A surface Mo atom (bonded to H, O and 10 Mo; 1.2 Å below the adsorbate-free surface's top heavy atom) beside reacted imidazole (split into C3H3N2 (on Mo) and H (on Mo)) on O-covered Mo(110) (0.50 ML, threefold sites, 2×1) (0.89 nm⁻² coverage) was studied in RPBE ΔSCF on r²SCAN+rVV10 geometries (remark: its lab check passed, but had no case like this; other products may be lower), where its core-level Mo 3d5/2 binding energy (from the Fermi level, calibrated to one measured line) equals 228.02 eV and its core-level Mo 3d5/2 binding-energy shift (relative to the substrate's own line) equals 0.12 eV.